- hydroxylated monoclinic HfO2(-111), with 2.3 terminal OH and 2.3 bridging OH per nm², C atom (in C7H11HfN; bonded to H, 2 C and Hf; one of 5 alike) of the adsorbed product of the step O-H* + O-Hf(C5H5)(NMe2)2* → (O)2Hf(C5H5)(NMe2)* + HNMe2 (earlier: HfCp(NMe2)3 binds at O-H and loses NMe2 as HNMe2), coverage 0.76 per nm²: PBEsol ΔSCF on r²SCAN+rVV10 geometries (remark: not checked against measurements; the product may have lower forms) C 1s CLS (zero at C attached to H, 2 C and Hf in gas-phase Hf(C5H5)(NMe2)3) -0.43 eV
- clean monoclinic ZrO2(-111) slab, C atom (bonded to 3 H and C) of intact adsorbed EtSH, adsorbed at a surface density of 0.75 × 10¹⁴ per cm²: HSE06 ΔSCF on r²SCAN+rVV10 geometries (remark: not checked against measurements) C 1s binding energy shift relative to C bonded to 3 H and C in gas-phase ethanethiol -0.73 eV